Task: estimate the DFT (LDA) result for YGaN2 in P3m1 (remark: doubtful).
Answer: direction-averaged optical dielectric constant 7.245 and zero-frequency electronic refractive index (directional average) 2.692